rhombohedral FrNa2Cu3P2 (#166), Rb_Fr, 1/4 substitution | PET-MAD-S 1.6 (machine-learned potential) | substitution energy 0.09 eV
rhombohedral CaC6, La_Ca, 1/8 substitution | SevenNet-0 (machine-learned potential) | substitution energy 0.18 eV
L12 Pt3Ag (Pm-3m), Re substituting for Pt, 1 in 24 | DFT-PBEsol (remark: doubtful) | substitution energy 0.51 eV
monoclinic Ga4Al3N5P2 (#8), Ge_Ga (site 3 of 4), 1/8 substitution | DFT (LDA) (remark: doubtful: it includes the strain energy of another functional's geometry) | substitution energy 1.80 eV
trigonal GeSb4Te7, Cd_Sb (site 1 of 2), 1/16 substitution | DFT-HSE06 (remark: doubtful: it includes the strain energy of another functional's geometry) | substitution energy -0.34 eV
Cu2Al3 (P-3m1), Pb substituting for Cu, 1 in 12 | PBEsol+D3(BJ) (remark: doubtful: it includes the strain energy of another functional's geometry) | substitution energy 3.42 eV
orthorhombic LaPd2Sb2 (#67), Y_La, 1/6 substitution | rev-vdW-DF2 (remark: doubtful: it includes the strain energy of another functional's geometry) | substitution energy 0.93 eV
orthorhombic Ga6Al2As7Sb (#25), N_As (site 3 of 4), 1/14 substitution | DFT-PBEsol | substitution energy 0.63 eV
Hf2Ge (I4/mcm), Li substituting for Ge, 1 in 8 | r2SCAN+SOC (remark: doubtful: it includes the strain energy of another functional's geometry) | substitution energy 3.05 eV
rhombohedral MgGd3O (#166), Cu_Mg, 1/6 substitution | DFT-r2SCAN | substitution energy 0.66 eV
orthorhombic Zn2PN3 (#36), Co_P, 1/6 substitution | DFT-r2SCAN | substitution energy 4.78 eV
orthorhombic YPt5Pd2 (#55), Li_Pd, 1/8 substitution | DFT-r2SCAN | substitution energy -0.97 eV
trigonal Ba3CaRh2O9 (#164), Co_Rh, 1/4 substitution | DFT-PBEsol (remark: doubtful) | substitution energy 0.11 eV
TiFe3C (Pm-3m), Nb substituting for Ti, 1 in 8 | r2SCAN+rVV10 | substitution energy 0.76 eV
orthorhombic TaIrSi (#62), Nb_Ta, 1/8 substitution | optPBE-vdW (remark: doubtful: it includes the strain energy of another functional's geometry) | substitution energy -0.22 eV
tetragonal AuCuIn2Te4 (#82), Cd_Au, 1/5 substitution | BEEF-vdW (remark: doubtful: it includes the strain energy of another functional's geometry) | substitution energy -0.47 eV